Computed values

Crystal & Case & Method & Remark & Result \\
\hline
surface-hydroxylated α-Al2O3(0001) with bridge-bonded OH at an areal density of 15.3 nm⁻² & band of the bend of CH bonded to two C and Ru (mixed with the C-C stretch of CH bonded to two C and Ru; the 2nd highest in wavenumber of 5 such; 2 modes per cell) at the reacting site after the step O-H* + Ru(EtCp)2 → O-Ru(EtCp)* + EtCpH, 1.4 nm² cell & r2SCAN+rVV10 & not checked against measurements; the product may have lower forms & IR intensity per cell with the field normal to the surface 2.8 km/mol \\
α-cristobalite SiO2(101) with 4.9 single silanols per nm² & band of the O-H stretch of weakly hydrogen-bonded OH bonded to Si (the higher in wavenumber of 2 such; 3 modes per cell) at the reacting site before the step O-H* + HfCl4 → O-HfCl3* + HCl, 1.6 nm² cell & r2SCAN+rVV10 & not checked against measurements & IR intensity per cell with the field normal to the surface 13 km/mol \\
Si(100)-2×1 saturated with one OH and one H per dimer (OH groups aligned on one side of the row) & band of the bend of SiH bonded to three Si (4 modes per cell) at the reacting site before the step O-H* + O-MoO2Cl* → (O)2MoO2* + HCl (earlier: MoO2Cl2 binds at O-H and loses Cl as HCl), 1.2 nm² cell & r2SCAN+rVV10 & not checked against measurements & IR intensity per cell with the field normal to the surface 0.6 km/mol \\
β-Si3N4(0001) with 6.0 NH2/nm² and 6.0 NH/nm² & band of the twist of NH2 bonded to Hf and Si (mixed with the rock of NH2 bonded to Hf and Si; one mode per cell) at the reacting site after the step N-Hf(NH2)(NEtMe)2* + NH3 → N-Hf(NH2)2(NEtMe)* + HNEtMe (earlier: Hf(NEtMe)4 binds at N-H and loses NEtMe as HNEtMe, then NH3 replaces the grafted group's NEtMe with NH2, releasing HNEtMe), 1.5 nm² cell & rev-vdW-DF2 & not checked against measurements; the product may have lower forms & IR intensity per cell with the field normal to the surface 0.0 km/mol \\
Ru(0001) with hcp-site O at one-quarter-monolayer coverage in a (2×2) arrangement & band of the in-plane vibration of H bonded to three Ru (the higher in wavenumber of 2 such; one mode per cell) at the reacting site after the step MeOH → OMe* + H* (MeOH dissociates at a bond to H), 1.0 nm² cell & GGA-PBEsol & not checked against measurements; the product may have lower forms & IR intensity per cell with the field normal to the surface 0.8 km/mol \\
Ir(111), with a quarter layer of O in fcc hollows (2×2) & band of the bend of CH bonded to two C and Ru (mixed with the C-C stretch of CH bonded to two C and Ru; the 2nd highest in wavenumber of 7 such; one mode per cell) at the reacting site after the step RuCp2 → C10H9Ru* + H* (RuCp2 dissociates at a C-H bond of a ring), 1.0 nm² cell & rev-vdW-DF2 & not checked against measurements; the product may have lower forms & IR intensity per cell with the field normal to the surface 0.1 km/mol \\
bare Ge(100), with buckled dimers (p(2×2)) & band of the skeletal bend at Ge bonded to three Ge and N (mixed with the motion of the slab's own bonds; skeletal bend at N bonded to two C and Ge; one mode per cell) at the reacting site after the step Hf(NMe2)4 → Hf(NMe2)3* + NMe2*, 1.3 nm² cell & rev-vdW-DF2 & not checked against measurements; the product may have lower forms & IR intensity per cell with the field normal to the surface 0.0 km/mol \\
hydroxylated monoclinic HfO2(-111), with 2.3 terminal OH and 2.3 bridging OH per nm² & band of the antisymmetric deformation of CH3 bonded to C (mixed with the scissor of CH2 bonded to two C; 2 modes per cell) at the reacting site after the step O-H* + Si(nPr)Cl3 → O-Si(nPr)Cl2* + HCl, 1.3 nm² cell & rev-vdW-DF2 & not checked against measurements; the product may have lower forms & IR intensity per cell with the field normal to the surface 0.7 km/mol \\
a-InGaZnO4 with 6.9 surface OH sites per nm² & band of the Ga-O stretch of O bonded to Ga and Mo (mixed with the Mo-O stretch of O bonded to Ga and Mo; one mode per cell) at the reacting site before the step O-MoO2Cl* + H2O → O-MoO2(OH)* + HCl (earlier: MoO2Cl2 binds at O-H and loses Cl as HCl), 1.2 nm² cell & GGA-PBEsol & not checked against measurements; one small patch, and a learned potential made the glass; less sure, as it couples to atoms that were held; rough, from few k-points & per-cell infrared absorption intensity summed over x and y in the surface plane 7.4 km/mol \\
bare Rh(111) & band of the bend of CH bonded to two C and Ru (the 2nd highest in wavenumber of 6 such; one mode per cell) at the reacting site after the step RuCp2 → Ru(C5H5)* + C5H5*, 1.0 nm² cell & r2SCAN+rVV10 & not checked against measurements; the product may have lower forms & IR intensity per cell with the field normal to the surface 0.0 km/mol \\